Computed values

[r²SCAN] Pd2Pt3Zn (Fddd): Pd 4d PDOS per atom integrated over occupied states = 9.4, normalized first moment of the occupied Pd 4d projected density of states about E_F = -2.72 eV, Pt 5d PDOS per atom integrated over occupied states = 9.0, normalized first moment of the occupied Pt 5d projected density of states about E_F = -3.27 eV, Zn 3d PDOS per atom integrated over occupied states = 10, normalized first moment of the occupied Zn 3d projected density of states about E_F = -7.09 eV
[r²SCAN] BaCaLaSbO6 (P-1): B/G ratio = 2.73, longitudinal elastic wave velocity (v_l) = 5.73 km s⁻¹, speed of sound (transverse waves) = 2.84 km s⁻¹, average acoustic velocity = 3.19 km s⁻¹, Debye temperature = 383 K, κ_min = 1.0 W/(m K)
[r²SCAN] Rb4NaF6 (R-3c): plasma energy = 0.30 eV, root mean square (RMS) electron velocity on the Fermi surface = 0.24 ×10⁵ m/s, ρ_0 × λ = 146 ×10⁻¹⁶ Ω m², lowest plasma frequency ω_p = 0.28 eV, largest intraband plasma frequency = 0.34 eV, ρ × λ (best axis) = 116 ×10⁻¹⁶ Ω m²
[r2SCAN+U] AgCoF3 (P-1): mean Bader atomic volume of silver = 19.2 Å^3, mean Bader atomic volume of cobalt = 9.2 Å^3, mean Bader atomic volume of fluorine = 13.6 Å^3
[r²SCAN] Au2Zn2In (I4/mmm): plasma energy = 7.04 eV, root mean square (RMS) electron velocity on the Fermi surface = 10.5 ×10⁵ m/s, ρ_0 × λ = 10.9 ×10⁻¹⁶ Ω m², lowest plasma frequency ω_p = 6.31 eV, largest intraband plasma frequency = 7.38 eV, ρ × λ (best axis) = 10.3 ×10⁻¹⁶ Ω m²
[r2SCAN+U+rVV10] Cr3SCl7 (P3m1): electron effective mass in the ab plane = 1.2 m0, electron effective mass m_e* along the c direction = 9.9 m0
[r2SCAN+rVV10] PtTeSe (P3m1): Pt 5d PDOS per atom integrated over occupied states = 8.6, normalized first moment of the occupied Pt 5d projected density of states about E_F = -4.37 eV, Te 5s PDOS per atom integrated over occupied states = 1.9, normalized first moment of the occupied Te 5s projected density of states about E_F = -12.13 eV, Te 5p PDOS per atom integrated over occupied states = 3.9, normalized first moment of the occupied Te 5p projected density of states about E_F = -4.13 eV
[r²SCAN] Y2ZnC (P63/mmc): real part of the dielectric function at 633 nm = 3.3, dielectric loss factor ε″ at 633 nm wavelength = 13
[r²SCAN] ZrTi3Zn (Cmcm): absolute value of the nuclear quadrupole coupling constant of zinc = 4.16 MHz, highest NQR transition frequency for Zn = 1.23 MHz
[r²SCAN] Ba3Au4 (Immm): plasma energy = 3.35 eV, root mean square (RMS) electron velocity on the Fermi surface = 4.50 ×10⁵ m/s, ρ_0 × λ = 22.7 ×10⁻¹⁶ Ω m², lowest plasma frequency ω_p = 3.12 eV, largest intraband plasma frequency = 3.72 eV, ρ × λ (best axis) = 19.4 ×10⁻¹⁶ Ω m²
[r2SCAN+rVV10 shifted to the HSE06 gap] luzonite-type In0.75Ga0.25As (P-43m): n(0) = 3.44, clamped-ion dielectric permittivity ε(∞) = 11.8, n(589 nm) = 3.91, lowest photon energy with direct absorption coefficient α_dir ≥ 1 μm⁻¹ = 0.65 eV, calculated E_onset − E_g = 0.06 eV, lowest photon energy with direct absorption coefficient α_dir ≥ 10 μm⁻¹ = 2.10 eV
[r²SCAN] ordered NaHg0.5Zn0.5F4 (P-1): distance between the nearest zinc and fluorine atoms = 1.84 Å, distance between the nearest mercury and fluorine atoms = 2.03 Å, distance between the nearest sodium and fluorine atoms = 2.25 Å